Computed values

Compound; Space group; Theory; Result
PuO(OH); P2_1/m; r2SCAN+U; formation energy -2.64 eV/atom
Sc4GaTe2Se; P2/m; r2SCAN; "Te 5s orbital occupancy per atom 1.7; EF-referenced center of mass of the occupied Te 5s partial DOS -12.39 eV; Te 5p orbital occupancy per atom 4.7; EF-referenced center of mass of the occupied Te 5p partial DOS -3.99 eV; Se 4p orbital occupancy per atom 4.8; EF-referenced center of mass of the occupied Se 4p partial DOS -4.90 eV"
Ca2Y3S6; C2/m; r2SCAN; formation energy -2.41 eV/atom
Ta3V8Al; R3m; r2SCAN; "average Bader volume of Ta 18.2 Å3; average Bader volume of V 13.4 Å3; average Bader volume of Al 15.2 Å3"
Mn2GeS4; Pnma; r2SCAN shifted to the HSE06 gap; "refractive index along the a axis at 589 nm 2.61; refractive index nb at 589 nm 2.59; index of refraction for c-polarized light (589 nm) 2.77"
Y4Bi2S9; P-3c1; r2SCAN+rVV10; B0 73 GPa
Ba4SrAu2O8; I4/mmm; r2SCAN; "magnitude of e²qQ/h at the Sr site 14.3 MHz; Sr NQR frequency ν_NQR (highest line) 2.38 MHz; main component Vzz of the EFG tensor at O 15.0 ×10²¹ V/m²; η of the EFG at O 0.15; magnitude of e²qQ/h at the O site 9.30 MHz; O NQR frequency ν_NQR (highest line) 2.78 MHz"
La4Bi2AsS; Imma; r2SCAN+rVV10; "average Bader volume of La 24.1 Å3; average Bader volume of Bi 44.4 Å3; average Bader volume of As 36.3 Å3; average Bader volume of S 31.7 Å3"
RbAgSn2Br6; R3; r2SCAN+rVV10 shifted to the HSE06 gap; "long-wavelength refractive index 2.16; ion-clamped dielectric constant 4.68; n at 589 nm 2.35; static electronic birefringence 0.005; birefringence at 589 nm 0.011; direct absorption onset at α = 1 μm⁻¹ 2.67 eV"
Ta3Nb4Rh; P4/mmm; r2SCAN; "ε1 at 633 nm -12; ε″(633 nm) 23"
Sc4AsPSe2; P2/m; r2SCAN; "average Bader volume of Sc 11.1 Å3; average Bader volume of As 29.2 Å3; average Bader volume of P 27.9 Å3; average Bader volume of Se 29.5 Å3"
CsAgBi2O4; C2/m; r2SCAN+SOC; "SOC-induced valence-band spin splitting 0.00 meV; α (VB spin splitting) 0.00 eV Å; conduction-band spin splitting Δc 0.00 meV; CB spin-splitting coefficient α 0.00 eV Å"